Computed values

Task: estimate the TPSS result for the (110) face of SnPb3Se3Te (P4mm, #99) (15.7 Å thin film) (remark: doubtful: it includes the strain energy of another functional's geometry).
Answer: E_surf 0.19 J m⁻²

Q: What does r2SCAN+SOC give for the (100) surface of CaLa2Pt2 (P4/mbm) (11.9 Å film) (remark: doubtful: it includes the strain energy of another functional's geometry)?
A: The E_surf is 0.99 J m⁻².